Calculated properties

At the scalar-relativistic r2SCAN level, an isolated pair of neutral Ti and Ag atoms (lowest electronic state found, the interaction energy over the bare nuclei's repulsion) (remark: not checked against measurements) shows a φ(r = 0.25 Å) of 0.178, a φ(r = 0.3 Å) of 0.140, a φ(r = 0.35 Å) of 0.110, a φ(r = 0.4 Å) of 0.0877, a φ(r = 0.45 Å) of 0.0711 and a φ(r = 0.5 Å) of 0.0585. According to LAK with a full core hole on r2SCAN geometries, an O atom (neighbours Zn at 1.93 Å (which has 4 O), Zn at 2.08 Å (4 O), In at 2.13 Å (4 O), In at 2.48 Å (6 O); 1.81 Å from the defect) at an O vacancy (charge +2; the missing O was bonded to 4 In; nearest metals In at 2.2 Å, In at 2.5 Å, In at 2.6 Å, In at 2.6 Å and Zn at 2.9 Å) in amorphous In-Zn oxide (In:Zn = 1:3) (remark: such values missed their lab check; a learned potential made the glass) has an O K-edge absorption onset shift relative to the same atom without the defect of -0.06 eV and a centre-of-gravity shift of the O K-edge absorption spectrum with respect to the same atom in the defect-free cell of -0.26 eV. According to PBEsol (partly with r2SCAN force constants) + T-matrix and Boltzmann transport, the Bᵢ defect in diamond (carbon) (1E20 defects/cc, defect charge +1, free-carrier scattering off) (remark: the same calculation in r2SCAN missed its lab check on dopants that give free carriers; from a small supercell, whose images affect the defect strongly) has a lattice thermal conductivity reduction at 300 K of 76 % and an excess thermal resistivity at 300 K of 1.4 m K/kW. According to PBE0-D3(BJ) on r2SCAN+rVV10 geometries, one Kr atom in densified a-SiO₂ (in the ring of 9 Si and 9 O forming one cell's limiting constriction, whose centre lies 2.16 Å from the nearest atom of the undistorted network, shortest contact 2.62 Å for Kr···O) (remark: not checked against measurements; the glass is a bond-switching model) has a permeation barrier (highest point on the lowest-barrier path through the glass, relative to the free gas) of 3.10 eV and an overall diffusion barrier along the optimal minimum-energy path (MEP) through the glass, referenced to the lowest-energy site of 2.77 eV.